1. Y–O bond cleavage in YF2(H2O)-OY(OH)2(H2O) (a cluster model of Y2O3) by HCl in aqueous solution, explicit solvation by 3 extra waters, 1 molar etchant in preassociated form, bond from metal to entering group formed first: ωB97M-V/SMD//B3LYP-D4 (remark: this method missed its lab check; includes the metal's uptake of water; the metal may hold too few waters; forms with a further bridge, which can be much lower, were left out) Gibbs energy of the reactant complex relative to the separated reactants (25 °C) -141.9 kJ/mol, Gibbs energy of the first transition state relative to the separated reactants (Y-Cl forms, 25 °C) -125.4 kJ/mol, Gibbs energy of the intermediate relative to the separated reactants (with the bond whole and a new group other than water on the metal, 25 °C) -130.4 kJ/mol, Gibbs energy of the product complex relative to the separated reactants (25 °C) -95.0 kJ/mol
2. the gas-phase reaction Al(Me-amd)I2 → Al(CH3NC(CH3)NCH2)I2 + H, Me-amd: N,N'-dimethylacetamidinate: a collision-limit estimate on CCSD(T)//PBE0-D3(BJ) with Lindemann falloff (remark: not checked against measurements) log10 of an upper bound on the rate constant in s⁻¹ (300 °C, in 100 Pa of N2) -17.8
3. surface-bound SiCl4 on silicon-terminated NiSi2(111): detailed balance with unit sticking on optB88-vdW//rev-vdW-DF2 (remark: the same calculation in rev-vdW-DF2 missed its lab check on binding energies) log10 of the desorption rate constant in s⁻¹ (200 °C) 10.8, log10 of the desorption rate constant in s⁻¹ (300 °C) 11.6, log10 of the desorption rate constant in s⁻¹ (400 °C) 12.1
4. a-InGaZnO4 functionalized with OH at 6.9 groups/nm², N atom (in C6H18HfN3; bonded to 2 C and Hf, and to Ga of the surface) of the adsorbed product of the step O-H* + Hf(NMe2)4 → O-Hf(NMe2)3* + HNMe2, adsorption density 0.86 nm⁻²: PBEsol ΔSCF on r2SCAN+rVV10 geometries (remark: not checked against measurements; one small patch, and a learned potential made the glass; the surface is metastable, as it has a lower form; the product may have lower forms) core-level N 1s binding-energy shift (relative to N bonded to 2 C and Hf in gaseous Hf(NMe2)4) 0.37 eV
5. an adlayer of N(CH3)2 on Al-terminated Al3Ta(110), 1.4 nm² cell: r2SCAN+rVV10//rev-vdW-DF2 (remark: not checked against measurements; the surface itself rearranges; at best metastable in rev-vdW-DF2; a forced packing, past saturation; may be far too high, as forms that rebuild the surface were set aside) mean formation energy per adsorbate (7.2 per nm², against CH4(g), NH3(g) and H2(g)) 2.32 eV
6. P21/c monoclinic phase of Hf0.25Zr0.75O2 with Ca dopants at 3.12% of cation sites and charge-neutralizing O vacancies at 1.56% of sites, relaxed lattice parameters and positions (zero stress), one Zr24Hf7CaO63 SQS, no configurational averaging: PBEsol (remark: not checked against measurements) mean optical permittivity 5.14
7. the gas-phase dissociative electron attachment e⁻ + TeHCl → TeH + Cl⁻: B2GP-PLYP-D3(BJ)//ωB97X-D3(BJ) (remark: not checked against measurements) thermochemical threshold energy at 0 K -1.11 eV
8. SiFN(CH3)2 adsorbed on Si-terminated C49-TiSi2(021) (axes a < c < b): rev-vdW-DF2 (remark: this method missed its lab check) formation energy (against CH4(g), NH3(g), SiH4(g), HF(g) and H2(g)) -0.72 eV
9. T-phase (P42/nmc) HfO2 (101) film with 6 layers of metal ions and vacuum on both sides, indexed on a 3.6 × 3.6 × 5.2 Å cell, bare, doped with 1 Y for Hf and 1 interstitial H per 45 Å² cell, dopants in the second cation layer: r2SCAN on r2SCAN+rVV10 geometries (remark: the same calculation in r2SCAN+rVV10 missed its lab check; the doped film is only metastable; the doped film is only metastable with the dopants in the middle) segregation energy from the film's middle (negative if favorable) -0.662 eV per Y
10. single gas-phase pair of neutral Rh and Au atoms, most stable electronic state found, E = 0 for the dissociated atoms: scalar-relativistic r2SCAN (remark: not checked against measurements) interaction energy (1.5 Å apart) 27.29 eV, interaction energy (1.6 Å apart) 16.60 eV, interaction energy (1.8 Å apart) 5.023 eV, interaction energy (2 Å apart) 0.118 eV, interaction energy (2.2 Å apart) -1.875 eV, interaction energy (2.4 Å apart) -2.468 eV
11. reaction CF3OH(g) + e⁻ → CF3(g) + OH⁺(g) + 2e⁻, parent molecule: trifluoromethanol: ωB97M-V//ωB97X-D3(BJ) thermochemical threshold energy at 0 K 17.88 eV
12. baddeleyite-type hafnia, point defect Na_{Hf}, M_tot = 2 μ_B at q = +1, M_tot = 1 μ_B at q = 0: HSE06 + one-dimensional multiphonon theory (remark: the same atoms are lower as another defect; the host also self-traps holes; from an extrapolated curve; near or past the s-wave limit, so it only shows fast capture; such values missed their lab check badly, and real capture can be far faster) direct multiphonon capture cross-section at 300 K (hole capture at charge 0) 1.9e-15 cm², direct multiphonon capture cross-section at 150 K (hole capture at charge 0) 5.5e-16 cm², direct multiphonon capture cross-section at 450 K (hole capture at charge 0) 3.2e-15 cm², direct multiphonon capture coefficient at 300 K (hole capture at charge 0) 1.2e-08 cm³/s, activation energy of the capture cross-section near 300 K (hole capture at charge 0) 0.04 eV
13. hexagonal niobium disilicide (space group P6_222, no. 180), isolated [10-10] wire in vacuum, 0.45 nm in diameter,, 9 atoms per unit cell, composition Nb3Si6, T = 300 K, transport along the wire axis: PBEsol on rescaled r2SCAN geometries (remark: not checked against measurements; partly reconstructed from the ideal cut; very sensitive to the Fermi level) ballistic conductance 1.47 G₀, ballistic conductance per cross-sectional area 0.726 ×10¹⁵ S/m², ratio to the bulk's ballistic conductance per area 2.08, ratio to the bulk's conductivity (at the same constant relaxation time) 3.19
14. hydroxylated monoclinic ZrO2(001) surface with a bridging OH density of 7.5 nm⁻², reaction O-H* + MoO2Cl2 → O-MoO2Cl* + HCl (first ligand exchange), A = 1.07 nm² per surface cell: r2SCAN+rVV10 zero-point correction to the activation barrier (from the adsorbed state) -0.13 eV, zero-point correction to the transition-state energy (relative to the separated reactants) -0.08 eV, zero-point correction to the adsorption energy before reaction 0.04 eV, zero-point correction to the reaction energy (from the separated reactants to the separated products) -0.11 eV
15. bare Mo(110) surface, MoO2Cl2 adsorbed on a full inhibitor layer of aniline (bound by aniline → C6H6N* + ½ H2; 2.6 per nm²), less one molecule per cell,, A = 1.54 nm² per cell: optB88-vdW//r2SCAN+rVV10 (remark: not checked against measurements) molecular adsorption energy (negative if bound) -5.16 eV
16. 4H-silicon carbide, point defect Mg_{Si}, 4H polytype, charge -1, spin 1/2, on the quasi-cubic site of Si, about Cs symmetry, nucleus: Mg with 4 C at 2.06 to 2.18 Å, part of the defect, 2.18 Å from the atom with the most spin: DD-PBE0 on HSE06 geometries (remark: the isotropic part lacks core polarization) isotropic ²⁵Mg hyperfine coupling a 6.17 MHz, axial ²⁵Mg hyperfine coupling b (A∥ = a + 2b) -2.79 MHz
17. gas-phase reaction Sn(NH2)2 → Sn(NH2) + NH2: a collision-limit estimate on ωB97M(2)//PBE0-D3(BJ) (remark: not checked against measurements) log10 of an upper bound on the high-pressure rate constant in s⁻¹ (200 °C) -18.0, log10 of an upper bound on the high-pressure rate constant in s⁻¹ (300 °C) -11.9, log10 of an upper bound on the high-pressure rate constant in s⁻¹ (400 °C) -7.6
18. cleavage of the Si–Si bond in the Si cluster model SiH(SiH3)(OH)-SiH3 by aqueous OH⁻, extra explicit waters: 3, etchant: 1 M, mechanism: associative: DLPNO-CCSD(T)/CBS//B3LYP-D4 plus ωB97M-V/SMD solvation (remark: this method missed its lab check) Gibbs energy of the product complex relative to the separated reactants (25 °C) -98.7 kJ/mol
19. YAG garnet, point defect B_{O}, Δμi = 0 for all elements, relative to the elemental phases: r2SCAN with HSE06 band edges (remark: an unsure finite-size correction; not checked against measurements) formation energy with Fermi level in mid gap 7.33 eV, most stable charge with Fermi level in mid gap 3 e
20. CF3CHO* on Ir(111): rev-vdW-DF2 shortest bond from adsorbate O to surface Ir 2.19 Å, shortest bond from adsorbate C to surface Ir 2.10 Å, O-C bond length within the adsorbate 1.42 Å, C-H bond length within the adsorbate 1.10 Å, C-C bond length within the adsorbate 1.53 Å, longest C-F bond length within the adsorbate 1.36 Å
21. clean SrO-terminated (001) surface of tetragonal SrTiO3, etch step CH3Cl(g) → CH3 (on 1 O and 1 Sr) + Cl (on 2 Sr) (CH3Cl breaking its C-Cl bond), surface area of 1.21 nm² per cell: transition-state theory on rev-vdW-DF2//r2SCAN+rVV10 (remark: not checked against measurements) log10 of the rate of crossing the barrier in s⁻¹ (from the gas at 1 Torr, per free site, 25 °C) -9.5, log10 of the rate of crossing the barrier in s⁻¹ (from the gas at 1 Torr, per free site, 250 °C) -4.5, log10 of the rate of crossing the barrier in s⁻¹ (from the gas at 1 Torr, per free site, 600 °C) -1.7, log10 of the rate constant of crossing the barrier in s⁻¹ (from the adsorbed state, 25 °C) -5.1, log10 of the rate constant of crossing the barrier in s⁻¹ (from the adsorbed state, 250 °C) 2.3, log10 of the rate constant of crossing the barrier in s⁻¹ (from the adsorbed state, 600 °C) 6.3
22. a-ZrO2 on a-Al2O3, O vacancy (charge 0; 0.6 Å into the amorphous ZrO2 from the interface; nearest its centre are Al at 1.8 Å, Zr at 2.0 Å and Zr at 2.2 Å) in a stack: PBEsol on HSE06 geometries (remark: atoms' shifts narrowly missed their lab check; one small model of the interface) initial-state O 1s binding-energy shift caused by the defect (one atom 2.6 Å from the defect's centre) 0.14 eV, initial-state O 1s binding-energy shift caused by the defect (one atom 2.7 Å from the defect's centre) 0.07 eV, initial-state O 1s binding-energy shift caused by the defect (one atom 2.8 Å from the defect's centre) 0.06 eV, initial-state O 1s binding-energy shift caused by the defect (one atom 2.9 Å from the defect's centre) 0.05 eV, initial-state Zr 3d binding-energy shift caused by the defect (one atom 3.1 Å from the defect's centre) 0.00 eV, initial-state O 1s binding-energy shift caused by the defect (one atom 3.6 Å from the defect's centre) -0.02 eV
23. bare Ru(0001) surface, methoxo(methyl)bis(methylcyclopentadienyl)hafnium adsorbed on a full inhibitor layer of 3-hexyne (bound by hexyne → C6H9* + ½ H2; 3.2 per nm²), A = 1.57 nm² per cell: optB88-vdW//r2SCAN+rVV10 (remark: not checked against measurements) molecular adsorption energy (negative if bound) -0.93 eV
24. amorphous In-Ga-Zn-O (In:Ga:Zn = 1:3:6), O atom (bonded to 1 In and 3 Zn at 2.01 to 2.33 Å), non-defective cell, melt-quench realization 4: r2SCAN with semicore states (remark: such values missed their lab check; a learned potential made the glass) quadrupole coupling C_Q of ¹⁷O 4.47 MHz